Simulation summary

Task: estimate the r2SCAN+rVV10 result for ordered SrSnAs₀.₅P₀.₅ (P4mm).
Answer: nearest neighbours (Sn–P) 2.46 Å, nearest neighbours (Sn–As) 2.54 Å, nearest neighbours (Sr–P) 3.07 Å and nearest neighbours (Sr–As) 3.09 Å

Q: What does r2SCAN+rVV10 give for C₁₄H₁₄Cl₂N₂O₄Zn (C2/c)?
A: The nearest neighbours (Zn–Cl) is 2.25 Å.

Task: estimate the r²SCAN result for NaPrP₂S₆ (P2₁/c).
Answer: nearest neighbours (P–S) 2.00 Å, nearest neighbours (Pr–S) 2.95 Å and nearest neighbours (Na–S) 2.97 Å

Q: What does r2SCAN+U give for lithium iron oxide (Li₆Fe₂O₇) (P1̄)?
A: The nearest neighbours (Fe–O) is 1.80 Å and the nearest neighbours (Li–O) is 1.92 Å.